Within r2SCAN+rVV10, Cu substituting for Co (next to 6 Co, 2 Ge and 3 Si) in Co7Ge3Si [P3m1] (1 in 21) (remark: doubtful) is found to have a net spin moment of the cell of 17.9 μB.

Within r2SCAN, a carbon substitutional on boron in Rb2B2Se7 [P-1, No. 2] (1 of 8 replaced) (remark: doubtful: two programs disagree under PBEsol) is found to have a net spin moment of the cell of 1 μB.

I substituting for Se (next to 3 Cr and 1 Cu) in CuCr4AlSe8 [F-43m] (6.25% I) was studied in AM05 (remark: doubtful: the moment doesn't fit the electron count, so bands are partly filled on this k-mesh), where its net spin moment of the cell equals 24.89 μB and its largest spin moment on one atom equals 3.335 μB.

A neutral B vacancy (site 2 of 3) in Al2B5N7 [Cm] (42-atom cell) was studied in HLE16, where its net spin moment of the cell equals 1 μB and its largest spin moment on one atom equals 0.674 μB.

Within LDA, an antimony substitutional on magnesium in orthorhombic MgSiN2 [Pna2_1, No. 33] (doped with 12.5% antimony) is found to have a net spin moment of the cell of 1 μB and a largest spin moment on one atom of 0.724 μB.

Within PBEsol, a neutral vacancy on the chlorine sublattice (next to 1 Mn) in Cs2CuMnCl6 [I4/mmm, No. 139] (30-atom host supercell) is found to have a net spin moment of the cell of 13 μB and a largest spin moment on one atom of 4.176 μB.

Within OFR2, a neutral vacancy on the palladium sublattice (site 4 of 5) in MgMnPd14 [P4/mmm, No. 123] (32-atom host supercell) (remark: doubtful) is found to have a net spin moment of the cell of 11.13 μB.

A neutral vacancy on the iodine sublattice in TlMnAsI6 [P312, No. 149] (27-atom host supercell) was studied in r2SCAN+rVV10, where its net spin moment of the cell equals 16 μB and its largest spin moment on one atom equals 4.615 μB.

Within HSE06, a neutral vacancy on the arsenic sublattice (site 2 of 2) in GaAl5As2Sb4 [P3m1, No. 156] (48-atom host supercell) (remark: doubtful) is found to have a net spin moment of the cell of 0.500 μB and a largest spin moment on one atom of 0.039 μB.

Within GAM, a neutral niobium antisite on the lanthanum site in Ba2LaNbO6 [P2_1/c, No. 14] (40-atom host supercell) (remark: doubtful: the moment doesn't fit the electron count, so bands are partly filled on this k-mesh) is found to have a net spin moment of the cell of 0.889 μB and a largest spin moment on one atom of 0.565 μB.

Within PBEsol, Fe substituting for Cu in SrCu2O2 [I41/amd] (1 in 12) is found to have a net spin moment of the cell of 3 μB and a largest spin moment on one atom of 2.547 μB.

In substituting for Ni in rutile NiF2 [P42/mnm] (1 in 8) was studied in PBEsol (remark: doubtful: the moment doesn't fit the electron count, so bands are partly filled on this k-mesh), where its net spin moment of the cell equals 1.499 μB and its largest spin moment on one atom equals 1.553 μB.

Within PBEsol, an aluminum substitutional on rhodium in CuRhF6 [R-3, No. 148] (1 of 4 replaced) is found to have a net spin moment of the cell of 8 μB and a largest spin moment on one atom of 0.843 μB.

Within r2SCAN+D3(BJ)-ATM, a neutral aluminum antisite on the arsenic site (site 1 of 4) in InAl5P2As4 [P1, No. 1] (24-atom host supercell) (remark: doubtful: the moment doesn't fit the electron count, so bands are partly filled on this k-mesh) is found to have a net spin moment of the cell of 1.333 μB and a largest spin moment on one atom of 0.235 μB.

A cadmium substitutional on gallium (site 1 of 2) in In3Ga2AlN6 [R3, No. 146] (1 of 4 replaced) was studied in r2SCAN+rVV10 (remark: doubtful: the moment doesn't fit the electron count, so bands are partly filled on this k-mesh), where its net spin moment of the cell equals 0.743 μB and its largest spin moment on one atom equals 0.125 μB.

A bismuth substitutional on tin in Ba2CaSnSe4 [P2/m, No. 10] (1 of 4 replaced) was studied in r2SCAN+D3(BJ), where its net spin moment of the cell equals 1 μB and its largest spin moment on one atom equals 0.352 μB.

Within r2SCAN, a selenium substitutional on chlorine in K3YCl6 [R-3, No. 148] (1 of 24 replaced) is found to have a net spin moment of the cell of 1 μB and a largest spin moment on one atom of 0.689 μB.

A strontium substitutional on cesium in Cs2PtF6 [P-3m1, No. 164] (doped with 16.7% strontium) was studied in PBEsol, where its net spin moment of the cell equals 0.999 μB and its largest spin moment on one atom equals 0.205 μB.

Within mBEEF, an arsenic substitutional on germanium (site 3 of 3) in CaGe2O5 [P-1, No. 2] (1 of 8 replaced) is found to have a net spin moment of the cell of 1 μB and a largest spin moment on one atom of 0.253 μB.

Within r2SCAN, a niobium substitutional on platinum in VPt3 [Pm-3m, No. 221] (1 of 24 replaced) (remark: doubtful) is found to have a net spin moment of the cell of 12.43 μB.

A neutral vacancy on the cadmium sublattice (next to 6 O) in Cd5B3O9F [Cm, No. 8] (36-atom host supercell) was studied in PBEsol, where its net spin moment of the cell equals 2 μB and its largest spin moment on one atom equals 0.145 μB.

A sulfur substitutional on bromine in Tl5F3Br2 [C2/m, No. 12] (doped with 25% sulfur) was studied in HSE06 (remark: doubtful), where its net spin moment of the cell equals 1 μB and its largest spin moment on one atom equals 0.381 μB.

A chlorine substitutional on selenium (site 2 of 4) in ordered W0.25Mo0.75Se2 [P-6m2, No. 187] (doped with 12.5% chlorine) was studied in r2SCAN+D3(BJ), where its net spin moment of the cell equals 1 μB and its largest spin moment on one atom equals 0.863 μB.

A vanadium substitutional on magnesium in wurtzite MgTe (1 of 18 replaced) was studied in r2SCAN, where its net spin moment of the cell equals 3 μB and its largest spin moment on one atom equals 2.734 μB.

Within HSE12s, an arsenic substitutional on sulfur (site 4 of 8) in WMo2VS8 [P3m1, No. 156] (1 of 24 replaced) is found to have a net spin moment of the cell of 2.969 μB and a largest spin moment on one atom of 1.127 μB.

A neutral strontium self-interstitial in Cs2SrMnBr6 [P-3m1, No. 164] (30-atom host supercell) was studied in r2SCAN+rVV10 (remark: doubtful: the moment doesn't fit the electron count, so bands are partly filled on this k-mesh), where its net spin moment of the cell equals 13.25 μB and its largest spin moment on one atom equals 4.357 μB.

Within TASK, a neutral antimony antisite on the indium site in ordered In0.25Al0.75As0.5Sb0.5 [R3m, No. 160] (32-atom host supercell) is found to have a net spin moment of the cell of 0.000 μB and a largest spin moment on one atom of 0.000 μB.

Cu substituting for Ni in PdNiF6 [R-3] (1 in 4) was studied in r2SCAN, where its net spin moment of the cell equals 7 μB and its largest spin moment on one atom equals 1.706 μB.

A neutral vacancy on the beryllium sublattice (site 2 of 3) in Be3HgZn2Te6 [P3m1, No. 156] (36-atom host supercell) was studied in r2SCAN (remark: doubtful: the moment doesn't fit the electron count, so bands are partly filled on this k-mesh), where its net spin moment of the cell equals 0.657 μB and its largest spin moment on one atom equals 0.082 μB.

A chlorine substitutional on oxygen (site 8 of 9) in Al2O3 [Pm, No. 6] (1 of 18 replaced) was studied in r2SCAN, where its net spin moment of the cell equals 1 μB and its largest spin moment on one atom equals 0.115 μB.

Within rev-vdW-DF2, a platinum substitutional on beryllium in β-BeO (doped with 3.12% platinum) is found to have a net spin moment of the cell of 1.999 μB and a largest spin moment on one atom of 1.204 μB.

Within AM05, a phosphorus substitutional on sulfur (next to 4 Cd) in BeCd4S5 [I-4, No. 82] (1 of 15 replaced) (remark: doubtful: the moment doesn't fit the electron count, so bands are partly filled on this k-mesh) is found to have a net spin moment of the cell of 0.899 μB and a largest spin moment on one atom of 0.164 μB.